{"compound": "HgZnSSe", "space_group": "P2221", "method": "AM05", "V/N [Å³/atom]": 24}
{"compound": "Cd4ZnSe2S3", "space_group": "P1", "method": "PET-OMat-S (machine-learned potential)", "V/N [Å³/atom]": 26}
{"compound": "FeNi5", "space_group": "P2/m", "method": "DFT (r2SCAN)", "V/N [Å³/atom]": 11}
{"compound": "ZrTi3Nb2Sb2", "space_group": "I4mm", "method": "DFT (r2SCAN)", "V/N [Å³/atom]": 19}
{"compound": "Hf7TiTa4Fe4", "space_group": "C2/m", "method": "MACE-MPA-0 (machine-learned potential)", "V/N [Å³/atom]": 18}
{"compound": "Cd2PbGeP4", "space_group": "I-4", "method": "MS2", "V/N [Å³/atom]": 25}
{"compound": "Mg6SeSTe4", "space_group": "Cm", "method": "PET-OMat-S+D3(BJ) (machine-learned potential)", "V/N [Å³/atom]": 30}
{"compound": "Ni6In2Sn3Sb", "space_group": "Pmm2", "method": "PET-OMat-S (machine-learned potential)", "V/N [Å³/atom]": 17}
{"compound": "Pt2B", "space_group": "Pnnm", "method": "PET-OMat-S (machine-learned potential)", "V/N [Å³/atom]": 13}
{"compound": "Co2NiGa3", "space_group": "P4/mmm", "method": "PET-OMat-S (machine-learned potential)", "V/N [Å³/atom]": 12}
{"compound": "NbCo", "space_group": "Pnma", "method": "DFT (r2SCAN)", "V/N [Å³/atom]": 14}
{"compound": "Sc2Ti2Ni8Al3Ga", "space_group": "Cm", "method": "DFT-PBEsol", "V/N [Å³/atom]": 14}